With r2SCAN, we obtain for AlB2CoCr [Amm2] a Cr 3d projected DOS at the Fermi level (states/eV per Cr atom) of 0.49, a Co 3d projected DOS at the Fermi level (states/eV per Co atom) of 0.43, an Al 3p projected DOS at the Fermi level (states/eV per Al atom) of 0.063 and a B 2p projected DOS at the Fermi level (states/eV per B atom) of 0.069. Calculations on Ca2FePt3Si4 [P-4m2] with r2SCAN yield a computed fundamental gap including spin–orbit effects of 0.00 eV. Calculations on AgIrBr2F4 [P-1] with r2SCAN yield a magnitude of the Ir spin magnetic moment with spin-orbit coupling of 0.58 Bohr magnetons. With r2SCAN, we obtain for TmZrSb [I4/mmm] (remark: metallic, and in good metals electrons carry most of the heat) a bulk/shear modulus ratio of 1.92, a P-wave velocity VP of 4.05 km/s, a S-wave velocity VS of 2.25 km/s, a mean acoustic wave velocity of 2.50 km/s, a characteristic Debye temperature Θ of 256 K and a lower limit of lattice thermal conductivity of 0.56 W/m-K. With r2SCAN, we obtain for Sc5Mg2Pt2In [P4/mbm] an In 5p electron count per atom (filled states) of 2.9 and a DOS-weighted average of E − EF over occupied In 5p states of -1.98 eV. Calculations on KAg3O2 [Ibam] with r2SCAN yield an electron density-of-states effective mass of 1.3 mₑ, an effective conduction band density of states (300 K) of 3.7e+19 cm^-3, an energy offset of the second conduction band from the first of 1.32 eV, an effective mass (holes) of 0.82 mₑ, a density-of-states mass md* for holes of 0.89 mₑ and a 300 K effective density of valence-band states NV of 2.1e+19 cm^-3. With r2SCAN, we obtain for BaO2SrTe2Zn2 [P3m1] a Sr quadrupolar coupling constant CQ (absolute value) of 67.5 MHz and a highest NQR transition frequency for Sr of 11.3 MHz. Calculations on BeCrNd3S7 [P63] with HSE06 (remark: 4f levels left out) yield a computed Eg^dir of 2.12 eV. Calculations on KMnCl3 [P4/mbm] with GW (G0W0 from r²SCAN) yield a computed Eg^dir of 6.33 eV, a computed fundamental gap including spin–orbit effects of 6.28 eV, a quasiparticle weight at the valence band maximum of 0.73 and a quasiparticle residue at the bottom of the conduction band of 0.82. With r2SCAN, we obtain for Pd7Pt [Fm-3m] an E_f of -0.01 eV atom⁻¹. With r²SCAN+rVV10, we obtain for RbRhSe3U [Cmcm] a density of states at the Fermi level of 0.35 per eV per atom. Calculations on Ag2Ga2Mg5 [C2/m] with r2SCAN yield a small-sphere absorption in water over the 400–700 nm range of 9.0 μm²/μm³ and a small-sphere absorption in water over the 700–1350 nm range of 3.2 μm²/μm³. Calculations on AgSbAsO6 [C2/c] with r2SCAN yield a computed band gap Eg of 0.61 eV. With r²SCAN shifted to the HSE06 gap, we obtain for F6LiPbRb [P-31c] a RI (long-wavelength limit) of 1.45, a high-frequency dielectric constant ε∞ of 2.11, an optical constant n at 589 nm of 1.47, a double refraction at long wavelengths of 0.016, a birefringence Δn at 589 nm of 0.017 and an Abbe number of 48. Calculations on Li2In(HPO4)(PO4) [P21] with r2SCAN yield an electron effective mass along b of 0.56 mₑ, an effective mass of electrons at an angle of 2° to [10−1] of 0.59 mₑ and an electron effective mass m* along a direction tilted 26° from the reciprocal axis a* of 0.68 mₑ. Calculations on Rb2Cu2ThS4 [C2/m] with r²SCAN + spin-orbit coupling yield a valence-band spin-splitting energy of 0.00 meV, an α (VB spin splitting) of 0.00 eV Å, a conduction-band spin splitting Δc of 0.00 meV and a linear spin-splitting coefficient of the conduction band of 0.00 eV Å. With r2SCAN, we obtain for CaCuFTe [P4/nmm] a volume per atom of 18.8 A^3/atom. Calculations on Br6NaNpRb2 [P21/c] with r²SCAN+U yield an energy above the hull (EAH) of 16 meV atom⁻¹ and a volumetric mass density of 4.17 g/cm³. With r²SCAN + spin-orbit coupling, we obtain for Ga5H15Rb8 [Fd-3] a valence-band spin-splitting energy of 0.00 meV, an α (VB spin splitting) of 0.00 eV Å, a conduction-band spin splitting Δc of 0.00 meV and a linear spin-splitting coefficient of the conduction band of 0.00 eV Å. Calculations on In12La4Pt [Im-3m] with r2SCAN yield a small-sphere absorption in water over the 400–700 nm range of 17 μm²/μm³ and a small-sphere absorption in water over the 700–1350 nm range of 3.8 μm²/μm³. With r²SCAN + spin-orbit coupling, we obtain for CaFrPS4 [P21/m] a valence-band spin-splitting energy of 0.00 meV, an α (VB spin splitting) of 0.00 eV Å, a conduction-band spin splitting Δc of 0.00 meV and a linear spin-splitting coefficient of the conduction band of 0.00 eV Å. Calculations on CaGa3La2 [P4/mmm] with r2SCAN yield an E_f of -0.56 eV atom⁻¹. With r2SCAN, we obtain for Ba2ZnB2S6 [C2/m] an E_f of -1.29 eV atom⁻¹. Calculations on BaPt2Sn2 [P21/m] with r2SCAN yield a bare intraband plasma frequency ħω_p of 3.87 eV, a lowest bare plasma energy over all polarisations of 2.83 eV, a lowest-energy plasmon of 11.76 eV, a localized surface plasmon resonance quality factor −ε1/ε2 at 633 nm of 0.59, an opaque-surface solar absorptance α_sol of 39 % and a visible light transmittance of a 10 nm film of 35 %.